compound & system & theory & remark & result \\
\hline
splitting of an adsorbed C$_2$H$_6$ molecule into 2 CH$_3$ adspecies on Mo(321) & - & r2SCAN+rVV10//rev-vdW-DF2 & not checked against measurements & reaction energy with each species adsorbed separately -1.25 eV \\
CCCHO(ads) → CHCC(ads) + O(ads) on the Rh(211) surface & - & rev-vdW-DF2 & not checked against measurements & reaction energy with each species adsorbed separately -0.17 eV \\
clean Ru(0001) & reaction Ru(acac)2(CO)2 → Ru(acac)(CO)2* + acac* (Ru(acac)2(CO)2 = bis(acetylacetonato)dicarbonylruthenium), 1.57 nm² periodic slab model & optB88-vdW//r2SCAN+rVV10 & not checked against measurements & energy of the adsorbed products relative to the separated reactants, with surface annealing -3.58 eV \\
a-HfO$_2$ (6.7 OH/nm²) & reaction aniline → aniline* (which only swaps a proton with the surface), 1.19 nm² periodic slab model & optB88-vdW//r2SCAN+rVV10 & not checked against measurements; one patch of a glass that a learned potential made; other bonds change too; the step only swaps a proton, and leaves the molecule whole & ΔE$_r$ for forming the adsorbed products from the non-interacting reactants -1.39 eV \\
Si(111) with every top Si atom bearing a single H & etch step (*Si)SiBr3 + Br(g) → *Si• + SiBr4(g) (Br• breaking the last Si-Si back bond), in-plane supercell area: 1.15 nm2 & HSE06-D3(BJ)//r2SCAN+rVV10 with a ωB97M-V cluster correction & not checked against measurements; its electronic state is in doubt; without the halogen atom's spin-orbit coupling & final-state energy before desorption, relative to the separated reactants -1.09 eV \\
model SiOCH: methylated a-SiO$_2$, 2.8 Si-CH$_3$ nm⁻², 1.4 OH nm⁻² & reaction BuSH → SBu* + H* (by S-H scission, opening one of the surface's Si-O bonds; BuSH = butanethiol), 1.45 nm² periodic slab model & HSE06-D3(BJ)//r2SCAN+rVV10 & not checked against measurements; one patch of a glass that a learned potential made; the slab may have a lower form & ΔE$_r$ for forming the adsorbed products from the non-interacting reactants -0.54 eV \\
the reaction CF3C(O)O* → CF3* + CO2* on Ir(211) & - & RPBE//rev-vdW-DF2 & not checked against measurements & reaction energy with each species adsorbed separately 0.11 eV \\
clean W(110) & reaction Hf(OiPr)4 → Hf(OiPr)3* + OiPr* (Hf(OiPr)4 = tetraisopropoxohafnium) at a full inhibitor layer of aniline (bound by aniline → C6H6N* + ½ H2; 2.0 per nm²), less one molecule per cell,, 1.48 nm² periodic slab model & r2SCAN+rVV10 & not checked against measurements & ΔE$_r$ for forming the adsorbed products from the non-interacting reactants -2.78 eV \\
clean Cu(111) & reaction SiMe2(NMe2)2 → SiMe2(NMe2)* + NMe2* (SiMe2(NMe2)2 = bis(dimethylamino)dimethylsilane), 0.88 nm² periodic slab model & RPBE//r2SCAN+rVV10 & not checked against measurements & ΔE$_r$ for forming the adsorbed products from the non-interacting reactants 2.32 eV \\
splitting of chemisorbed CH$_3$C(CH$_3$)N into adsorbed CH$_3$C(CH$_2$)N and a hydrogen adatom on Al-terminated θ-CuAl$_2$(001) & - & rev-vdW-DF2 & not checked against measurements & reaction energy with each species adsorbed separately 0.19 eV \\
the reaction Al(CH2CHCH2)(C2H5)* → Al(CH2CHCH2)* + C2H5* on Al/Ni-terminated NiAl(110) & - & rev-vdW-DF2 & this method puts whole depositions too far uphill & reaction energy with each species adsorbed separately 0.54 eV \\
H atom transfer from adsorbed CH$_3$C(CH$_2$)NH$_2$ to the Si-terminated NiSi$_2$(111) surface, leaving CH$_2$C(CH$_2$)NH$_2$* & - & r2SCAN+rVV10//rev-vdW-DF2 & not checked against measurements & reaction energy with each species adsorbed separately -0.41 eV \\
Cu$_2$O(100) surface bearing 5.6 bridging OH groups per nm², representing the native oxide of copper & reaction BuSH → SBu* + H* (by S-H scission; BuSH = butanethiol), 1.43 nm² periodic slab model & HSE06-D3(BJ)//r2SCAN+rVV10 & not checked against measurements & energy of the adsorbed products relative to the separated reactants, with surface annealing -1.87 eV \\
bare TiN(100) surface & reaction MoCl5 → MoCl4* + Cl* at a full inhibitor layer of butyltrihydroxysilane (bound by Si(nBu)(OH)3 → SiC4H11O3* + ½ H2; 5.6 per nm²), less one molecule per cell,, 1.78 nm² periodic slab model & rev-vdW-DF2//r2SCAN+rVV10 & not checked against measurements; a product has no bond to the surface, and might desorb & ΔE$_r$ for forming the adsorbed products from the non-interacting reactants -1.76 eV \\
the reaction CH3C(CH3)N* → CH3C(CH2)N* + H* on Co(0001) & - & r2SCAN+rVV10//rev-vdW-DF2 & not checked against measurements & reaction energy with each species adsorbed separately -0.24 eV \\
surface reaction SiN(ads) → N(ads) + Si(ads) on Al/Sc-terminated Al$_3$Sc(111) & - & rev-vdW-DF2 & not checked against measurements & reaction energy with each species adsorbed separately -0.17 eV \\
H-covered Si(001)-2×1, with its top layer of Ge & reaction H* + H* → H2(g) (recombinative desorption) with one atom from each of two neighbouring top atoms that aren't dimerised (GeH-H and GeH-H), 2.36 nm² simulation cell & HSE06-D3(BJ)//r2SCAN+rVV10 & not checked against measurements & reaction energy with products at infinite separation -0.02 eV; reaction energy, final state = products on the surface before desorption -0.08 eV; desorption energy of the gaseous product 0.06 eV \\
the reaction cyclo[C(CHCH2)CHCHCHCH]* → cyclo[C(CCH2)CHCHCHCH]* + H* on Ni-terminated δ-Ni2Si(100) (axes b < a < c) & - & optB88-vdW//rev-vdW-DF2 & not checked against measurements & reaction energy with each species adsorbed separately 1.02 eV \\
F atom transfer from adsorbed SiCl$_2$F to the Si-terminated Mo$_5$Si$_3$(110) surface, leaving SiCl$_2$* & - & optB88-vdW//rev-vdW-DF2 & not checked against measurements & reaction energy with each species adsorbed separately 0.00 eV \\